Simulation summary

When an O atom (bonded to 3 In and 1 Ga; 3.30 Å from the defect) at interstitial H (charge -1; as a hydroxyl; nearest metals Ga at 2.4 Å, In at 2.4 Å, Zn at 2.4 Å, In at 2.7 Å and Ga at 3.4 Å) in amorphous InGaZnO<sub>4</sub> generated with a cooling rate of 3 K/ps is calculated with r2SCAN (remark: not checked against measurements; a learned potential made the glass; metals trap two of the electrons, and in HSE06 such forms are almost never as stable as charge +1; includes a lasting rearrangement of the glass; without the cell's charged background, about 0.2 eV higher per unit of positive charge; with the core hole its sign may differ), the initial-state O 1s core-level binding energy shift relative to the O average in the defect-free film is 0.32 eV and the initial-state chemical shift of the O 1s XPS binding energy from the same atom's defect-free value is -0.10 eV.